Computed values

Within HSE06+SOC, free holes in CdO in R3m is found to have a thermopower at 600 K for a doping level of 1e+18 cm⁻³ of 728 μV/K, a thermopower at 600 K for a doping level of 1e+19 cm⁻³ of 530 μV/K, a thermopower at 600 K for a doping level of 1e+20 cm⁻³ of 334 μV/K and a thermopower at 600 K for a doping level of 1e+21 cm⁻³ of 158 μV/K.
Within r2SCAN+SOC, free holes in Bi$_2$Ge$_3$Te$_6$ in R$\bar{3}$m (remark: The undoped crystal's own electrons and holes change the coefficient by 10 μV/K or more up to 10¹⁸ per cm³ at 300 K, up to 10²⁰ at 600 K and up to 10²⁰ at 900 K, and the second set's often at heavier doping and lower temperature too. Those values hang on the gap, and on giving electrons and holes the same relaxation time. r2SCAN usually makes a gap too narrow. HSE06 gives these bands a gap of 0.19 eV) is found to have a thermopower at 600 K for a doping level of 1e+21 cm⁻³ of 80 μV/K.
Within HSE06+SOC, free holes in Cu$_2$CdO$_4$ in I4$_1$/amd is found to have a thermopower at 600 K for a doping level of 1e+18 cm⁻³ of 865 μV/K, a thermopower at 600 K for a doping level of 1e+19 cm⁻³ of 666 μV/K, a thermopower at 600 K for a doping level of 1e+20 cm⁻³ of 468 μV/K and a thermopower at 600 K for a doping level of 1e+21 cm⁻³ of 272 μV/K.
Within r2SCAN+SOC, electron transport in Sc$_4$In$_2$O$_9$ in P$\bar{3}$c1 is found to have a thermopower at 600 K for a doping level of 1e+21 cm⁻³ of -81 μV/K.
Free holes in YAsTe in Pnma was studied in r2SCAN+SOC (remark: The undoped crystal's own electrons and holes change the coefficient by 10 μV/K or more up to 10²¹ per cm³ at 300 K, up to 10²¹ at 600 K and up to 10²¹ at 900 K, and the second set's often at heavier doping and lower temperature too. Those values, of which some even have their sign reversed, hang on the overlap, and on giving electrons and holes the same relaxation time. r2SCAN can close a real gap. HSE06 gives these bands no gap), where its thermopower at 600 K for a doping level of 1e+21 cm⁻³ equals 1 μV/K.
Within HSE06+SOC, free holes in ZnO in P6$_3$mc is found to have a thermopower at 600 K for a doping level of 1e+18 cm⁻³ of 746 μV/K, a thermopower at 600 K for a doping level of 1e+19 cm⁻³ of 548 μV/K, a thermopower at 600 K for a doping level of 1e+20 cm⁻³ of 351 μV/K and a thermopower at 600 K for a doping level of 1e+21 cm⁻³ of 170 μV/K.
Within HSE06+SOC, electron transport in half-Heusler FeTiTe is found to have a thermopower at 600 K for a doping level of 1e+18 cm⁻³ of -884 μV/K, a thermopower at 600 K for a doping level of 1e+19 cm⁻³ of -686 μV/K, a thermopower at 600 K for a doping level of 1e+20 cm⁻³ of -487 μV/K and a thermopower at 600 K for a doping level of 1e+21 cm⁻³ of -290 μV/K.
Within r2SCAN+SOC, free holes in hexagonal GeSb$_4$Te$_7$ (remark: The undoped crystal's own electrons and holes change the coefficient by 10 μV/K or more up to 10¹⁸ per cm³ at 300 K, up to 10¹⁹ at 600 K and up to 10²⁰ at 900 K, and the second set's often at heavier doping and lower temperature too. Those values hang on the gap, and on giving electrons and holes the same relaxation time. r2SCAN usually makes a gap too narrow. HSE06 gives these bands a gap of 0.10 eV) is found to have a thermopower at 600 K for a doping level of 1e+18 cm⁻³ of 80 μV/K and a thermopower at 600 K for a doping level of 1e+21 cm⁻³ of 38 μV/K.